Computed values

Q: What does RPBE ΔSCF on r2SCAN+rVV10 geometries give for a surface Ir atom (bonded to 9 Ir, and to C of the adsorbate; 1.1 Å below the adsorbate-free surface's top heavy atom) beside intact adsorbed CoCp(CO)2 on p(2×2)-O/Ir(111) (0.25 ML, fcc hollow) (areal coverage of 0.98 per square nanometer) (remark: its lab check passed, but had no case like this; at best metastable, as a reacted form is lower; a bond of the surface opens)?
A: The XPS chemical shift of Ir 4f7/2 from the substrate component is 0.13 eV.